DFT results

DFT (r2SCAN) predicts that Ni substituting for Cu in Pt2CuAl in P4/mmm (1 in 8) has a density of states N(E) averaged over approximately EF ± 0.4 eV of 0.291 states/eV per atom.
N12 predicts that a neutral Se vacancy (site 2 of 2) in Sc4GeSe3 in I4/mmm (32-atom cell) has a density of states N(E) averaged over approximately EF ± 0.4 eV of 0.473 states/eV per atom.
rev-vdW-DF2 predicts that vanadium incorporated on the tungsten sublattice (site 3 of 3) in tetragonal W5Mo in P4/mmm, tetragonal (1 in 20) has a density of states N(E) averaged over approximately EF ± 0.4 eV of 0.492 states/eV per atom.
OFR2 gives monoclinic Ni6In2SnSb in P2, monoclinic a density of states N(E) averaged over approximately EF ± 0.4 eV of 0.620 states/eV per atom.